1. H interstitial near the o-HfO$_{2}$(100)/a-SiO$_{2}$ interface, 4.0 Å deep on the o-HfO$_{2}$ side of interface 2, +1 charge state bonded to 1 O, -1 charge state bonded to 3 Hf: HSE06 (remark: one site in one model; shallow levels aren't counted) thermodynamically stable charge state at E$_{F}$ = E$_{VBM}$ of orthorhombic HfO$_{2}$ 1 e, most stable charge state for E$_{F}$ at the conduction band minimum of orthorhombic HfO$_{2}$ -1 e